| Crystal | Space group | Case | Method | Remark | Result |
|---|---|---|---|---|---|
| TaMo | P4mm, tetragonal | (110) slab, 9.0 Å thick | r2SCAN+SOC | - | work function 4.63 eV |
| Na₂RuF₆ | P3̄1m, trigonal | neutral F monovacancy, 27 atoms per supercell, pure elements as reference | SevenNet-0 (machine-learned potential) | - | formation energy E_f 3.34 eV |
| Y3Zn | P4/mmm | Cd substituting for Zn, 1 in 8 | SevenNet-0 (machine-learned potential) | - | substitution energy E_sub -0.02 eV |
| CaTlTeI | - | S-for-I substitution in a sheet, 1 of 9 replaced | SevenNet-l3i5 (machine-learned potential) | - | substitution energy E_sub 0.81 eV |
| SrCaNI | R3m | neutral Sr vacancy, 28-atom cell | r²SCAN | - | average outward relaxation of the first-neighbor shell around the defect 0.250 Å; maximum host-atom displacement 0.261 Å |
| Mg2Pb3Se3S2 | Imm2 | - | PBEsol | - | atomic volume 24.3 Å3/atom |
| SrPtAs | - | slab cut parallel to the (112̄0) plane, roughly 11 angstroms thick, using the ordered phase's crystallographic axes | LDA | - | electronic DOS in a window of about ±0.2 eV centered on the Fermi energy 0.476 states/eV per atom |
| ordered In₀.₂₅Al₀.₇₅As₀.₂₅Sb₀.₇₅ | P1, triclinic | P-for-As substitution, 1 of 4 replaced | revTPSS | doubtful: it includes the strain energy of another functional's geometry | substitution energy E_sub -0.04 eV |
| CdAl₄As₄Se | R3m, rhombohedral | (112̄0) slab, 6.1 Å thick | N12-SX | - | electron affinity 4.63 eV |
| Ti₄AuInN₂ | P6̄m2, hexagonal | Si-for-In substitution, 1 of 4 replaced | PBEsol | - | electronic DOS in a window of about ±0.4 eV centered on the Fermi energy 0.511 states/eV per atom |
| Ac₂NOCl | P3m1, trigonal | Br-for-Cl substitution, 1 of 9 replaced | PBEsol | - | substitution energy E_sub 0.41 eV |
| Y₃Ge₂ | P4/mbm, tetragonal | (101) slab, 5.5 Å thick | PBEsol | - | electronic DOS in a window of about ±0.2 eV centered on the Fermi energy 1.188 states/eV per atom |